AuIrV6 (space group Pm-3, no. 200)
functional: DFT-HSE06
mean atomic volume: 13.6 Å³/atom

Ga2InZr (space group I-4m2, no. 119)
functional: DFT-r2SCAN
mean atomic volume: 18.9 Å³/atom

NiCoTaHf (space group Amm2, no. 38)
functional: r²SCAN+rVV10
mean atomic volume: 14.8 Å³/atom

Al3ZrHf2 (space group Cmmm, no. 65)
functional: HISS
mean atomic volume: 18.8 Å³/atom

AlB2N3 (space group I-4m2, no. 119), at 1.5 gigapascals
functional: DFT-r2SCAN
mean atomic volume: 7.3 Å³/atom

Au2CuTa4 (space group Cmmm, no. 65)
functional: PET-OMat-S (machine-learned potential)
mean atomic volume: 17.0 Å³/atom

ErGeS (space group P4/nmm, no. 129)
functional: MACE-MPA-0 (machine-learned potential)
mean atomic volume: 20.7 Å³/atom

ordered GaP0.2As0.6Sb0.2 (space group R3m, no. 160)
functional: DFT-PBEsol
mean atomic volume: 23.3 Å³/atom

ordered ZnS0.25Se0.25Te0.5 (space group Cm, no. 8)
functional: DFT (LDA)
mean atomic volume: 23.2 Å³/atom

Ba2Sc2O5 (space group P4/mmm)
functional: DFT-r2SCAN
mean atomic volume: 15.7 Å³/atom

YClBr2 (space group C2/m, no. 12)
functional: r²SCAN+D3(BJ)
mean atomic volume: 33.8 Å³/atom

Cu2HgPbS2Te2 (space group Fmm2)
functional: DFT-PBEsol
mean atomic volume: 25.8 Å³/atom